* C$_3$Hf$_2$Ti in No. 164, C-site P ($\mathrm{P_{C}}$) (site 3 of 4), substituted fraction x = 1/24: DFT-LDA (remark: doubtful: it includes the strain energy of another functional's geometry) substitution energy 0.85 eV
* pyrite-type O$_2$Pb in No. 205, Pb-site Ga ($\mathrm{Ga_{Pb}}$), substituted fraction x = 1/8: DFT-LDA total spin magnetic moment of the cell 1.031 μ_B, highest spin moment of any atom 0.135 μ_B